Crystal	System	Method	Remark	Segregation energy at the most stable site, relative to the most stable site in bulk Mo (negative = bound) [eV]
F at the Σ3 (110) twist grain boundary in bcc Mo	1.19 solute atoms per nm²	RPBE	the same calculation in r2SCAN missed its lab check	-0.53